Si(111) covered by TiSi, with interfacial Y was studied in r²SCAN, where its γ_int equals 0.77 J/m².
a film of Ni3P(110) on AlP(110) was studied in r2SCAN+rVV10 (remark: this method failed a lab check: work of separation), where its work of separation W_sep equals 1.59 J/m².